Within r2SCAN meta-GGA, Cu2NbO4F (#28) is found to have a total magnetic moment per atom of 0.0 μ_B/atom.
CuIn2Si2N5 (#166) was studied in r2SCAN meta-GGA, where its total magnetic moment per atom equals 0.0 μ_B/atom.
Within r2SCAN meta-GGA, Zr4TaNbN6 (#6) is found to have a total magnetic moment per atom of 0.0 μ_B/atom.
Within r2SCAN meta-GGA, Cu4MoO5 (#90) is found to have a total magnetic moment per atom of 0.0 μ_B/atom.
MgV2Se4 (#12) was studied in r2SCAN+rVV10, where its total magnetic moment per atom equals 0.6 μ_B/atom.
Within optB86b-vdW, Cu2GeSb2S6 (#112) is found to have a total magnetic moment per atom of 0.0 μ_B/atom.
strontium orthosilicate (Sr2SiO4) (#139) was studied in r2SCAN meta-GGA, where its total magnetic moment per atom equals 0.0 μ_B/atom.
Within r2SCAN meta-GGA, V2FeIr (Ama2) is found to have a total magnetic moment per atom of 0.4 μ_B/atom.